- FSG (SiOF) with 7 at.% F (modeled as Si36F8O68), one Ne atom: r2SCAN+rVV10 (remark: not checked against measurements; the glass is a bond-switching model) solution energy at the lowest site (from the free gas, negative if bound, median over 5 cells) -0.15 eV, solution energy at the lowest site with zero-point energy (from the free gas, negative if bound, median over 5 cells) -0.14 eV
- amorphous In-Zn-O with In:Zn = 2:1, O atom (bonded to 3 In and 1 Zn; 3.77 Å from the defect) at interstitial H (charge +1; as a hydroxyl; nearest metals Zn at 2.7 Å, In at 2.7 Å, In at 2.9 Å, Zn at 3.0 Å and In at 3.2 Å): HSE06 on r2SCAN geometries (remark: such values missed their lab check; a learned potential made the glass) quadrupole coupling C_Q of ¹⁷O 2.75 MHz
- L10 NiZn, cell and coordinates from the r²SCAN meta-GGA: GGA-PBEsol product ρλ of resistivity and mean free path (constant mean free path, along a) 13.2 ×10⁻¹⁶ Ω m², product ρλ of resistivity and mean free path (constant mean free path, along c) 6.33 ×10⁻¹⁶ Ω m², product ρλ of resistivity and mean free path (constant mean free path, from the conductivity's mean over directions) 9.69 ×10⁻¹⁶ Ω m²
- the reaction Mo(C6H6)2* → Mo(cyclo[CCHCHCHCHCH])(C6H6)* + H* on Mo(110) precovered with 1.7 C6H6 per nm², 1.75 nm² cell: harmonic transition-state theory on rev-vdW-DF2 (remark: this method missed its lab check on clean surfaces' barriers; any barrier to entering the layer is left out; may be too fast, as any rise to the separated fragments isn't counted) log10 of the reaction probability per collision from the gas (300 °C, if the layer doesn't block it) 0.0
- Ru (0001), bare, reaction HfCp(NMe2)3 → C11H22HfN3* + H* (by C-H scission; HfCp(NMe2)3 = (cyclopentadienyl)tris(dimethylamido)hafnium) at a full inhibitor layer of butylamine (bound by BuNH2 → C4H10N* + ½ H2; 2.5 per nm²), supercell area of 1.57 nm²: r2SCAN+rVV10 (remark: not checked against measurements; the inhibitors move aside, over an unknown barrier) transition-state energy (relative to the separated reactants) 0.39 eV, activation barrier (from the adsorbed state) 1.27 eV, shift of the transition-state energy by the inhibitor (inhibited less uninhibited surface, each at its best site) 3.44 eV, reaction energy (from the separated reactants to the adsorbed products) -1.09 eV
- interfacial P in the Rh(111)/Si3N4(0001) coincidence interface (beta polymorph of Si3N4), 1.56 nm² of interface per solute atom, surface cell ratio 25:3, relative rotation 30°, residual Si3N4 strain 2% / 2%: GGA-PBEsol (remark: the same calculation in r2SCAN missed its lab check; an idealized interface, with no sites tried inside the Si3N4) Rice-Wang change in the work of separation per solute atom (negative if embrittling) (solute on the Rh fracture surface) 0.11 eV
- gaseous ScClI, name: chloroiodoscandium: ωB97M-V//ωB97X-D3(BJ) (remark: not checked against measurements) adiabatic electron affinity 1.63 eV
- HCl at the H-terminated 4H-SiC(0001) surface, one H atom per topmost Si, non-dissociative adsorption, θ = 1.02 nm⁻²: HSE06-D3//r2SCAN+rVV10 (remark: not checked against measurements) adsorption energy (negative if bound) -0.17 eV
- a-InGaZnO4 (low density, 5.53 g/cc), O atom (bonded to 1 Ga and 2 Zn; 3.39 Å from the defect) at interstitial H (charge -1; as H on metal; nearest metals Ga at 1.5 Å, Ga at 2.5 Å, Zn at 2.8 Å, Ga at 3.3 Å and Ga at 3.4 Å): LAK on r2SCAN geometries (remark: such values missed their lab check; a learned potential made the glass; usually not the lowest form at this charge; includes a lasting rearrangement of the glass) quadrupole coupling C_Q of ¹⁷O 4.45 MHz
- hydroxylated anatase TiO2(001) slab with 4.7 terminally bound OH per nm² of surface, Mo atom (in ClMoO2; bonded to 2 O and Cl, and to 2 O of the surface) of the adsorbed product of the step O-H* + MoO2Cl2 → O-MoO2Cl* + HCl, coverage = 0.78/nm2: r2SCAN+rVV10 (remark: the real surface's full reconstruction is left out; the product may have lower forms) shortest bond length Mo-O 1.68 Å, longest bond length Mo-O 1.81 Å, bond length Mo-Cl 2.25 Å, shortest bond length Mo-O (to the surface) 1.82 Å, longest bond length Mo-O (to the surface) 2.22 Å, height above the adsorbate-free surface's top heavy atom 0.9 Å
- low-cristobalite SiO2 (101) facet terminated by single silanols at 4.9/nm², C atom (bonded to 2 H, O and C; one of 4 alike) of intact adsorbed Hf(OEt)4, coverage = 0.61/nm2: r2SCAN+rVV10 (remark: at best metastable, as a reacted form is lower) shortest bond length C-H 1.09 Å, longest bond length C-H 1.10 Å, bond length C-O 1.42 Å, bond length C-C 1.51 Å, height above the adsorbate-free surface's top heavy atom 1.1 Å
- a-Si3N4 with an areal density of 4.3 per nm² for NH2 and 4.3 per nm² for NH, dimethylbis(methylcyclopentadienyl)hafnium adsorbed on a full inhibitor layer of acetylacetone (enol) (bound by Hacac + NH2* → C5H7O2* + NH3; 3.4 per nm²), supercell area 1.16 nm², p_gas = 10 Pa: transition-state theory on optB88-vdW//r2SCAN+rVV10 (remark: not checked against measurements; one patch of a glass that a learned potential made; the slab has a lower form; with estimated vibrations) log10 of the equilibrium fractional coverage by the intact molecule, ignoring reactions (250 °C) -5.9
- bare TiN(100) surface, reaction [C4H9S]* + Mo(cht)(CO)3 → [C4H9S]Mo(cht)(CO)2* + CO (Mo(cht)(CO)3 = tricarbonyl(cycloheptatriene)molybdenum) at a full inhibitor layer of butanethiol (bound by BuSH → C4H9S* + ½ H2; 5.6 per nm²), less one molecule per cell,, supercell area 1.78 nm², p_gas = 10 Pa: transition-state theory on r2SCAN+rVV10 (remark: not checked against measurements; a higher saddle may lie on the way; from a constrained structure, not a true saddle; the reference layer relaxed to a lower form; the true top may be higher; with estimated vibrations) Arrhenius activation energy of the reaction from the adsorbed state (250 °C) 2.85 eV, log10 of the prefactor of the reaction from the adsorbed state in s⁻¹ (250 °C) 10.8, log10 of the rate constant of the reaction from the adsorbed state in s⁻¹ (250 °C) -16.7, log10 of the reaction probability per collision (250 °C) -30.2
- amorphous Al2O3 film surface with an areal OH density of 7.2/nm², reaction O-H* + MoO2Br2 → O-MoO2Br* + HBr at a full inhibitor layer of bis(dimethylamino)dimethylsilane (bound by SiMe2(NMe2)2 + H* → SiC4H12N* + C2H7N; 1.8 per nm²), supercell area of 1.11 nm²: rev-vdW-DF2//r2SCAN+rVV10 (remark: not checked against measurements; an unconfirmed saddle; one patch of a glass that a learned potential made; the slab has a lower form) transition-state energy (relative to the separated reactants) -0.16 eV, activation barrier (from the adsorbed state) 0.86 eV, shift of the transition-state energy by the inhibitor (inhibited less uninhibited surface, each at its best site) 0.59 eV
- polar o-phase (Pca21) HfO2 (001) film with 6 layers of metal ions and vacuum on both sides, [001] polar axis, 1×2 in-plane cell, 2 × (OH⁻ added to the positive side, H⁺ to the negative side), 1 × Hf→Ba substitution and 1 × O vacancy in each 52 Å² cell, dopants at mid-thickness: PBEsol on r2SCAN+rVV10 geometries (remark: not checked against measurements; the doped film is only metastable; includes a lasting rearrangement of the host) solution energy (taking up rock-salt BaO and giving off monoclinic HfO2) 0.407 eV per Ba
- second transition state in the aqueous cleavage of the Si-Cl bond of Si(OSiH3)3-Cl (a cluster model of SiO2 with leftover Cl) by F⁻, 3 further explicit waters, etchant at 1 mol/L, associative path; at this point: Si-Cl breaks: B3LYP-D4/C-PCM Si-Cl distance (bond to the leaving group) 2.691 Å, magnitude of the imaginary frequency 89 cm-1